crystal; case; method; remark; ¹⁷O quadrupole coupling constant (C_Q) [MHz]
InGaZnO4 in the amorphous state; "O atom (bonded to 3 In and 1 Zn; 2.77 Å from the defect) at an O vacancy holding two H (charge +2; as one H on metal and a hydroxyl; the missing O was bonded to 3 In and 1 Zn; nearest metals In at 1.8 Å, Zn at 2.0 Å, In at 2.4 Å, In at 2.6 Å and Ga at 3.5 Å)"; LAK on r2SCAN geometries; "such values missed their lab check; a learned potential made the glass; includes a lasting rearrangement of the glass"; 2.62